Crystal, Symmetry, Case, Method, Result
SrCuSb2 (strontium copper antimonide), No. 129, -, DFT-r2SCAN, formation enthalpy -0.6 eV per atom
SrSnS2 (strontium tin sulfide), No. 92, -, DFT-HSE06, theoretical direct band gap 0.77 eV
KLiCu2Te2, P-3m1, -, r2SCAN+rVV10, cell volume per atom 23 Å^3/atom
MnInCrI6 (manganese indium chromium iodide), No. 163, -, r2SCAN+U+rVV10, formation enthalpy -0.6 eV per atom
K2PtSb2, Cmcm, -, r2SCAN+rVV10, net magnetization 0.0 μ_B/atom
CrBeBO4, No. 12, -, DFT-PBE, D_calc 4.03 g/cm^3; energy above the lowest-energy combination of other phases 129 meV atom⁻¹; atomisation energy per atom 6.00 eV per atom
Ru2CsO5F, No. 109, -, DFT-r2SCAN, formation enthalpy -1.5 eV per atom
Ga2Se2S, Cc, -, DFT-r2SCAN, formation enthalpy -0.7 eV per atom
Ti2B2C, No. 166, -, DFT-r2SCAN, D_calc 4.68 g/cm^3; energy above the lowest-energy combination of other phases 11 meV atom⁻¹; atomisation energy per atom 6.92 eV per atom; electronic DOS g(EF) 0.13 per eV per atom
TiVI6, Fdd2, -, r2SCAN+rVV10, highest magnetic moment on any atom 2.49 μ_B; μ0M 0.13 T; E(lowest non-FM order) − E(FM) 6.2 meV per magnetic atom
Np3Si4 (neptunium silicide), No. 65, -, DFT-r2SCAN, cell volume per atom 21 Å^3/atom
orthorhombic VBaS3, No. 36, "double counting: following, kelvin: 600", PBEsol+DMFT at 600 K, magnetic-ion contribution to the states at the poorer edge of that gap 0.0 %